DFT results

r²SCAN run on Cu₂In (C2/c) finished: volume per atom = 14.8 Å3/atom
GGA-PBEsol run on ScHfTi₂O₄ (P2/m) finished: Debye temperature from elastic wave velocities = 475.3 K